Simulation summary

LDA predicts that Sc,V-codoped polar orthorhombic ZrO2 (Pca2₁) with 9.38% Sc and 9.38% V on the cation sites (zero stress, single Zr26Sc3V3O64 SQS, single domain, axis 1 ∥ long axis, axis 3 ∥ P (fluorite reference)) (remark: not checked against measurements) has a stress-form piezoelectric constant (e31) of -3.17 C m⁻², a stress-form piezoelectric constant (e32) of -2.53 C m⁻², a stress-form piezoelectric constant (e15) of -0.30 C m⁻² and a stress-form piezoelectric constant (e24) of 0.66 C m⁻².
HSE06-D3(BJ)//r²SCAN+rVV10 predicts that the etch step (*Si)SiH(OH)2 → *SiH + Si(OH)2(g) (Si(OH)2 leaving) on Si(111), with one H on each top Si atom (1.15 nm² cell) (remark: r2SCAN+rVV10 missed its lab check on desorption) has an energy of reaction with the products at infinite separation of 1.86 eV and an energy change on desorption of the gaseous product of 0.30 eV.
r²SCAN gives a Ga atom (bonded to 4 O; 3.34 Å from the defect) at interstitial H (charge +1; as a hydroxyl; nearest metals In at 2.5 Å, In at 2.5 Å, Zn at 2.6 Å, In at 2.7 Å and In at 2.7 Å) in low-density amorphous InGaZnO4 (4.75 g/cm³) (remark: such values missed their lab check; a learned potential made the glass) a ⁷¹Ga quadrupolar coupling constant C_Q of -10.4 MHz and an EFG tensor asymmetry of 0.74.
rev-vdW-DF2//r²SCAN+rVV10 gives the reaction [C6H5O]* + MoCl5 → Cl* + [C6H5O]MoCl4* at a full inhibitor layer of phenol (bound by phenol → C6H5O* + ½ H2; 2.6 per nm²) on bare (110) face of molybdenum (in-plane cell area 1.54 nm²) (remark: not checked against measurements) a transition-state energy referenced to the reactants at infinite separation of -0.37 eV and a ΔEr for forming the adsorbed products from the non-interacting reactants of -0.40 eV.
PBEsol + a wind-force scattering model gives the vacancy-mediated Hf self-diffusion jump in HfSi2 (hafnium disilicide) (#63) (jump distance 3.66 Å, fractional displacement (-1, 0, 0)) (remark: the same calculation in r2SCAN missed its lab check; another atom leaves its site on the way; its sign is often wrong in transition metals) an electron-wind parameter K = ρZ_wind for I ∥ jump vector, counted negative when the wind drives the atom along the electron flow of -238 uOhm cm.
harmonic transition-state theory on r²SCAN+rVV10//rev-vdW-DF2 gives dissociation of adsorbed W(CH) into W* and CH* on W(110) (remark: the same calculation in rev-vdW-DF2 missed its lab check on barriers) a log10(kf/s⁻¹) at 200 °C of 11.5, a log10(kf/s⁻¹) at 300 °C of 11.7, a log10(kf/s⁻¹) at 400 °C of 11.8 and a lg(k_rev/s⁻¹) at 300 °C, site-normalised, unit coverages of 7.8.
RPA+rSE@PBEsol//r²SCAN+rVV10 gives H2S adsorbed on bare 4H-SiC(11-20) (coverage 0.93 per nm², intact) (remark: this method missed its lab check; at best metastable, as a reacted form is lower in r2SCAN+rVV10) a ΔE_ads (negative means binding) of -1.08 eV.
r²SCAN+rVV10 predicts that the etch step (*O)SiF3 + CF2(g) → SiF3-CF2-*O (CF2 inserting into the Si-O back bond; once the site has reacted with 2 HF) on (101) surface of α-cristobalite SiO2 with a single-silanol density of 4.9 nm⁻² (A_cell = 1.63 nm²) has a ZPE correction to the activation energy from the adsorbed state of 0.02 eV, a zero-point energy correction to the TS energy with respect to the isolated reactants of 0.08 eV, a ZPE correction to the reactant adsorption energy of 0.06 eV and a ZPE(product) − ZPE(separated reactants) of 0.11 eV.